CsCl-type YSb [Pm-3m] by r2SCAN meta-GGA -> computed band gap 0.0 eV
BaMg2O3 [C2/m, monoclinic] by HSE06 hybrid DFT -> computed band gap 4.2 eV